First-principles data

* free-standing (100) slab of polar orthorhombic (Pca21) ZrO2 with 6 cation layers, polar axis along c, under -3% biaxial strain, clean surfaces: HSE06 on r2SCAN+rVV10 geometries (remark: this method missed its lab check; the k-mesh can miss a band edge) ionisation energy from the bulk band edge (mean of both faces) 8.72 eV
* free-standing (110) slab of tetragonal (P42/nmc) Hf0.5Zr0.5O2 with 6 cation layers, indexed on a 3.6 × 3.6 × 5.2 Å cell, Hf and Zr in alternate planes, 2×1 cell, bare, held to its symmetry: HSE06 on r2SCAN+rVV10 geometries (remark: not checked against measurements; keeps its phase only while its symmetry is held; the k-mesh can miss a band edge) ionization energy averaged over both surfaces 8.16 eV, χ (mean of both faces) 3.26 eV, calculated band-gap energy (counting any surface states) 4.90 eV
* freestanding (011)-oriented monoclinic HfO2 (P21/c) thin film with a thickness of 7 cation layers, clean surface: one-shot HSE06 on r2SCAN+rVV10 orbitals and geometries (remark: not checked against measurements; the k-mesh can miss a band edge) ionization energy of the surface with the higher vacuum level 7.25 eV, E_vac − E_VBM at the surface with the lower E_vac 6.76 eV, electron affinity referenced to the higher of the slab's two vacuum levels 2.08 eV, electron affinity χ at the face with the lower vacuum level 1.59 eV, calculated band-gap energy (counting any surface states) 5.17 eV
* free-standing brookite TiO2 nanosheet with (210) faces and 6 cation layers, indices based on a 9.2 × 5.4 × 5.1 Å unit cell, bare surfaces: r2SCAN+rVV10 (remark: not checked against measurements; the k-mesh can miss a band edge) ionization energy averaged over both surfaces 7.51 eV, χ (mean of both faces) 4.88 eV, calculated band-gap energy (counting any surface states) 2.63 eV